First-principles data

According to r²SCAN+U, lanthanum chromium americium oxide (LaCr<sub>2</sub>AmO<sub>6</sub>) (Pmc2<sub>1</sub>) has a volume of 11.6 Å³/atom.
According to r²SCAN+U, Ac2ScVO6 (P21/c) has a zz component of the V electric-field-gradient tensor in its principal axis system of -7.81 ×10²¹ V/m², an EFG asymmetry (V) of 0.32, an abs(C<sub>Q</sub>) for V of 9.82 MHz and a highest pure quadrupole resonance frequency of vanadium of 2.08 MHz.
According to r2SCAN, TiMnNi₂Ir₂Al₂ (P-4m2) has a density of electronic states at ε<sub>F</sub> of 0.39 per eV per atom.
According to r2SCAN, the Mg-Zn-Al compound Mg<sub>16</sub>ZnAl<sub>12</sub> (I-43m) has an unscreened free-electron (Drude) plasma energy of 4.58 eV, a first (lowest) plasmon energy of 12.96 eV, a −Re(ε)/Im(ε) at a wavelength of 633 nm of 1.5, a total solar absorptance of an opaque surface of 17 %, a luminous transmittance T<sub>lum</sub> for a 10 nm thin film of 12 % and an average interband contribution to Im(ε) in the 800–2500 nm range of 96.
According to r²SCAN+rVV10, potassium gallium antimonide (KGaSb) (Pmmn) has a density of electronic states at ε<sub>F</sub> of 0.19 per eV per atom.
At the r2SCAN level, Ba<sub>3</sub>SrSi<sub>8</sub>O<sub>8</sub>N<sub>8</sub> (P1) shows an effective hole mass along a direction 5 degrees from the crystallographic b axis of 1.9 m0 and a hole effective mass at 5° from the a axis of 3.1 m0.
According to r2SCAN, the La-Zr-Ir-Ga compound La<sub>2</sub>ZrIr<sub>4</sub>Ga<sub>3</sub> (P-4m2) has a zz component of the La electric-field-gradient tensor in its principal axis system of -2.61 ×10²¹ V/m², an EFG asymmetry (La) of 0.35, an abs(C<sub>Q</sub>) for La of 13.0 MHz, a highest pure quadrupole resonance frequency of lanthanum of 2.75 MHz, a zz component of the Zr electric-field-gradient tensor in its principal axis system of 3.56 ×10²¹ V/m² and an EFG asymmetry (Zr) of 0.00.
At the r2SCAN level, iron aluminum selenide (FeAl<sub>2</sub>Se<sub>4</sub>) (I-4) shows an ab-plane effective electron mass of 7.4 m0 and an effective mass of electrons along the crystallographic c axis of 3.2 m0.
At the r2SCAN level, the La-Ru-Zn compound La<sub>2</sub>RuZn<sub>4</sub> (P4/nmm) shows a stiffness matrix element C<sub>11</sub> of 123 GPa, a stiffness matrix element C<sub>12</sub> of 66.2 GPa, a stiffness matrix element C<sub>13</sub> of 61.0 GPa, a stiffness matrix element C<sub>33</sub> of 139 GPa, a stiffness matrix element C<sub>44</sub> of 40.0 GPa and a stiffness matrix element C<sub>66</sub> of 51.4 GPa.
According to r²SCAN+rVV10, potassium promethium thorium selenide (K<sub>3</sub>Pm<sub>3</sub>ThSe<sub>8</sub>) (R-3m) has a hole effective mass m<sub>h</sub>* in the (001) plane of 0.71 m0 and a hole effective mass along [001] of 6.8 m0.
According to r²SCAN+rVV10, rubidium lead lanthanum bromide (RbPb<sub>2</sub>LaBr<sub>8</sub>) (P2/m) has a splitting of the top two valence bands of 0.04 eV.
At the r2SCAN level, Zr<sub>3</sub>InCN (P-3m1) shows an average Bader volume per Zr atom of 13.7 Å³, an average Bader volume per In atom of 28.4 Å³, an average Bader volume per C atom of 14.5 Å³ and an average Bader volume per N atom of 12.9 Å³.
According to r2SCAN, the La-Rh-Al compound LaRhAl (Pbcm) has a volume of 21.4 Å³/atom.
At the r2SCAN level, the Sr-Pd-Au-Ga compound Sr<sub>2</sub>PdAu<sub>3</sub>Ga<sub>4</sub> (P-4m2) shows a stiffness matrix element C<sub>11</sub> of 120 GPa, a stiffness matrix element C<sub>12</sub> of 40.9 GPa, a stiffness matrix element C<sub>13</sub> of 72.5 GPa, a stiffness matrix element C<sub>33</sub> of 101 GPa, a stiffness matrix element C<sub>44</sub> of 28.7 GPa and a stiffness matrix element C<sub>66</sub> of 16.2 GPa.
At the r2SCAN level, zirconium carbide (Zr<sub>8</sub>C<sub>5</sub>) (R-3m) shows a Zr–C nearest-neighbor distance of 2.29 Å.
At the r2SCAN level, rubidium manganese scandium sulfide (Rb<sub>3</sub>MnSc<sub>2</sub>S<sub>6</sub>) (C2/m) shows an energy above the convex hull of 58 meV per atom, an E<sub>coh</sub> per atom of 4.27 eV per atom and a D<sub>calc</sub> of 3.45 g/cm3.